Calculated properties

Formula & Symmetry & System & Functional & Remark & Result \\
\hline
MoO(HCl)(NH)Cl$_{2}$* → MoO(NH)Cl$_{2}$* + HCl* on the Mo/N-terminated β-Mo$_{2}$N(001) surface & - & - & optB88-vdW//rev-vdW-DF2 & this method puts whole depositions too far uphill & reaction energy (each species adsorbed separately) -0.08 eV \\
helium–bromine neutral-atom pair in isolation & - & b = 0 trajectory on the lowest electronic state found, as a function of relative translational energy & scalar-relativistic LDA & not checked against measurements & distance of closest approach (at 1000 eV) 0.2369 Å; distance of closest approach (at 3000 eV) 0.1356 Å \\
a-SiO$_{2}$ with a surface OH coverage of 4.1 per nm² & - & reaction [C4H9O3P]H* + MoOCl4 → [C4H9O3P]MoOCl3* + HCl at a full inhibitor layer of butylphosphonic acid (bound by BuPO3H2 + OH* → PC4H10O3* + H2O; 3.4 per nm²), slab cell with a surface area of 1.45 nm² & optB88-vdW//r²SCAN+rVV10 & not checked against measurements; a chelated product may be lower; one patch of a glass that a learned potential made; the slab has a lower form & reaction energy (from the separated reactants to the separated products) -0.25 eV \\
a-InGaZnO (In:Ga:Zn = 1:1:4) & - & O atom (bonded to 1 In, 1 Ga and 2 Zn; 3.20 Å from the defect) at an O vacancy (charge +2; the missing O was bonded to 1 In and 3 Zn; nearest metals Zn at 2.0 Å, Zn at 2.3 Å, In at 2.4 Å, Zn at 2.6 Å and Zn at 3.3 Å) & LAK on r²SCAN geometries & such values missed their lab check; a learned potential made the glass & quadrupole coupling C_Q of ¹⁷O 4.13 MHz \\
bulk crystalline NiCl$_{2}$ & R-3m & etch reaction NiCl2(s) + Hdmae(g) → NiCl(dmae)(g) + HCl(g) (dmae = 2-dimethylaminoethoxide) & ωB97M-V//r²SCAN+rVV10 & only r2SCAN+rVV10 has a lab check's verdict & overall reaction energy per atom removed 2.32 eV \\
tetragonal perovskite BaTiO$_{3}$ & - & $\mathrm{Ni_{i}}$ center, μ$_{i}$ = μ$_{i}$(pure element) for every species & r²SCAN with HSE06 band edges & the perfect host is probably unstable at 0 K; a lower state may be missing; not checked against measurements & formation energy with Fermi level in mid gap 0.99 eV; most stable charge with Fermi level in mid gap 2 e \\
one sulfur atom incorporated in MnP-type RhSi at the silicon lattice site 2.6 Å below the (011) surface terminated by silicon & - & lattice parameters b < a < c & RPBE on rescaled rev-vdW-DF2 geometries & the same calculation in rev-vdW-DF2 missed its lab check on pure metals; reference state: run without spin, though it may be magnetic & segregation energy (from the like site 4.2 Å deep, negative if this site is favored) 0.40 eV \\
bare GaN (10$\bar{1}$0) substrate & - & C atom (in C3H9Si; bonded to 3 H and Si; C-Si 1.91 Å) of the adsorbed product of the step SiMe3(NMe2) → SiMe3* + NMe2*, adsorbate coverage of 1.01 per nm² & r²SCAN on r²SCAN+rVV10 geometries & the product may have lower forms & Bader charge of C (ground state) -0.76 e; Bader charge of C (with the core hole, counting its charge) -1.42 e; adsorbate's gain of Bader electrons with the core hole (which overstates the charge transfer) 0.16 \\
amorphous Si$_{28}$B$_{6}$P$_{4}$O$_{75}$ (BPSG, 3 B : 2 P : 14 Si) & - & one Ne atom, at the diffusion bottleneck of one supercell, ring containing 5 Si, 1 B, 1 P and 7 O, centred 2.04 Å from the nearest atom of the undistorted network, closest approach Ne···O 2.45 Å & r²SCAN on r²SCAN+rVV10 geometries & not checked against measurements; the glass is a bond-switching model; the top is approximate, as no saddle converged & barrier to permeation (highest point of the easiest path through the glass, relative to the free gas) 0.33 eV; barrier to diffusion (highest point of the easiest path through the glass, relative to the lowest site) 0.39 eV \\
production of CF$_{3}$⁻ plus SnH$_{2}$ by dissociative attachment of a free electron to vapor-phase SnH$_{2}$(CF$_{3}$) & - & - & r²SCAN-D4//ωB97X-D3(BJ) & not checked against measurements & thermochemical threshold energy at 0 K 0.14 eV \\
interstitial O in amorphous In-Ga oxide (In:Ga = 2:1) & - & at a site where it rests at charge 0 as a peroxide ion, with O bonded to In at 2.14 Å, In at 2.15 Å, and O bonded to In at 2.27 Å, In at 2.28 Å, In at 2.63 Å & r2SCAN meta-GGA & a learned potential made the glass; not checked against measurements, and a related check on crystals missed; the RPA puts such levels lower in energy; one site in one model; includes a lasting rearrangement of the glass & transition level below conduction band (0/-2) 0.42 eV \\
Cl adatom on the Ru(0001) surface with an initial Si areal density of 15.7 nm⁻² & - & lateral cell area: 1.02 nm² & rev-vdW-DF2 & the layer is metastable & net Bader charge on the adsorbate -0.72 e; work function change on adsorption -0.03 eV; highest harmonic wavenumber of the adsorbate 320 cm-1 \\
gaseous Co(OAc) & - & name: (acetato)cobalt & PBE0-D3(BJ)//ωB97X-D3(BJ) & not checked against measurements & vertical ionization energy 7.40 eV; adiabatic ionization energy 7.15 eV; vertical electron affinity 0.94 eV; adiabatic electron affinity (the anion is rearranged) 1.19 eV; anion vertical detachment energy (the anion is rearranged) 1.78 eV \\
hydrolytic Si–O cleavage facilitated by aqueous H$_{2}$PO$_{4}$⁻ in a Si(OSiH$_{3}$)F$_{2}$-OSiH$_{3}$ cluster representing SiO$_{2}$ & - & 3 added explicit waters, c(etchant) = 1 mol/L, along the associative path & PBE0-D3(BJ)/SMD//B3LYP-D4 & this method missed its lab check & Gibbs energy of the reactant complex relative to the separated reactants (25 °C) 27.4 kJ/mol; Gibbs energy of the first transition state relative to the separated reactants (Si-O forms, 25 °C) 44.8 kJ/mol; Gibbs energy of the first intermediate relative to the separated reactants (adduct, 25 °C) 24.4 kJ/mol; Gibbs energy of the second intermediate relative to the separated reactants (adduct, 25 °C) 16.8 kJ/mol; Gibbs energy of the third intermediate relative to the separated reactants (adduct, 25 °C) 36.7 kJ/mol; Gibbs energy of the fourth transition state relative to the separated reactants (Si-O breaks, 25 °C) 40.7 kJ/mol \\
gaseous Ru(thd)2(CO)2 & - & thd: 2,2,6,6-tetramethyl-3,5-heptanedionato & ωB97M-V//PBE0-D3(BJ) & - & ground-state spin multiplicity 1 \\
diamond (C) & - & $\mathrm{H_{C}}$ center, net charge -1, 2 unpaired e⁻, H relaxes away from the ideal site, 1E20 defects/cc, no scattering by free electrons or holes & PBEsol (partly with r²SCAN force constants) + T-matrix and Boltzmann transport & the same calculation in r2SCAN missed its lab check on dopants that give free carriers; leaves out scattering by the defect's spin or reorientation; from a small supercell, whose images affect the defect strongly & reduction of the lattice thermal conductivity at 300 K 65 %; added thermal resistivity at 300 K 0.79 m K/kW \\
amorphous Al2O3 & - & one H2 molecule, at one cell's bottleneck, in a ring of 4 Al and 4 O atoms, centred 1.88 Å from the nearest atom of the undisturbed glass, closest contact H to O 1.99 Å, at the transition state & r²SCAN+rVV10 & a learned potential made the glass & Bader charge of the molecule -0.07 e; bond length in the molecule 0.740 Å; largest displacement of an atom of the glass 0.24 Å; strain energy of the glass 0.45 eV \\
Si2N2O & Cmc21 & Al on Si's site, charge 0, spin 1/2, about C1 symmetry, nucleus: O with 1 Si at 1.59 Å and 1 Al at 1.69 Å, 2.88 Å from the atom with the most spin & r²SCAN on HSE06 geometries & in a test radical the isotropic part was over 25% off the all-electron value & isotropic ¹⁷O hyperfine coupling a -1.04 MHz; axial ¹⁷O hyperfine coupling b (A∥ = a + 2b) -4.25 MHz \\
LaIr$_{4}$B$_{4}$ & P4$_{2}$/n & cell and coordinates from the r²SCAN meta-GGA & r2SCAN meta-GGA & - & ballistic conductance per area (across the (001) plane) 0.373 ×10¹⁵ S/m²; ballistic conductance per area (across the (100) plane) 0.167 ×10¹⁵ S/m²; ballistic conductance per area (across the (110) plane) 0.172 ×10¹⁵ S/m²; ballistic conductance per area (across the (101) plane) 0.345 ×10¹⁵ S/m²; ballistic conductance per area (across the (111) plane) 0.323 ×10¹⁵ S/m² \\
a-InGaZnO (In:Ga:Zn = 3:1:2) & - & In atom (bonded to 6 O at 2.15 to 2.30 Å), undefected host, quenched structure no. 3 & r2SCAN meta-GGA & such values missed their lab check, which had only other elements; a learned potential made the glass & quadrupole coupling C_Q of ¹¹⁵In 149 MHz; field-gradient asymmetry η 0.43 \\
amorphous InGaZnO4 of low density (4.75 g/cm³) & - & O atom (bonded to 2 In, 1 Ga and 1 Zn; 3.64 Å from the defect) at interstitial H (charge -1; as a hydroxyl; nearest metals Zn at 2.4 Å, In at 2.6 Å, In at 2.6 Å, In at 2.9 Å and Zn at 3.2 Å) & LAK on r²SCAN geometries & such values missed their lab check; a learned potential made the glass; it may ionize in a larger cell; metals trap two of the electrons, and in HSE06 such forms are almost never as stable as charge +1 & quadrupole coupling C_Q of ¹⁷O 2.81 MHz \\
AlN & - & $\mathrm{V_{N}}$ center, total magnetic moment 1 μB for q = +2 and 0 μB for q = +1 & DD-r²SCAN & such values missed their lab check & vertical emission energy if radiative (electron capture at charge +2) 3.84 eV; vertical photoionization energy (electron release from charge +1) 6.24 eV; vertical emission energy if radiative (hole capture at charge +1) 0.40 eV; vertical photoionization energy (hole release from charge +2) 2.81 eV \\
splitting of adsorbed cyclo[C(CH$_{2}$CH$_{3}$)(SiCl)CHCHCHCH] into surface-bound ethylcyclopentadienyl and SiCl on the nickel-terminated (100) face of δ-phase Ni$_{2}$Si (lattice constants b < a < c) & - & - & harmonic transition-state theory on optB88-vdW//rev-vdW-DF2 & the same calculation in rev-vdW-DF2 missed its lab check on barriers; a lower path, on which other bonds change too, may exist & log10 of the forward rate constant in s⁻¹ (200 °C) 3.2; log10 of the forward rate constant in s⁻¹ (300 °C) 4.9; log10 of the forward rate constant in s⁻¹ (400 °C) 6.2; log10 of the backward rate constant in s⁻¹ (300 °C, per site at unit coverages) 1.4 \\
the gas-phase dissociative electron attachment e⁻ + RuCpMe → RuMe + Cp⁻ & - & - & CCSD(T)//ωB97X-D3(BJ) & not checked against measurements; some of this molecule's thresholds have a large triples correction & thermochemical threshold energy at 0 K 2.43 eV \\